formula, case, theory, remark, result
[Pd(C2H3O2)(H2O)3]+ in aqueous media, "square planar, singlet, ligand bound by 1 carboxyl O; ligand, in any protonation state: acetate", B3LYP-D4/C-PCM with no outer waters, -, Pd–O(carboxyl) bond length 1.993 Å; minimum Pd–O(H2O) bond distance 2.030 Å; maximum Pd–O distance to coordinated water 2.073 Å
[Pd(C2H4NO2)(H2O)2]+ in aqueous media, "square planar, singlet, ligand bound by 1 amine N and 1 carboxyl O; ligand, in any protonation state: glycinate", B3LYP-D4/C-PCM with no outer waters, a structure keeps a stray imaginary mode, Pd–O(carboxyl) bond length 1.984 Å; Pd–N coordination bond length for the ligand's amine group 2.014 Å; minimum Pd–O(H2O) bond distance 2.084 Å; maximum Pd–O distance to coordinated water 2.094 Å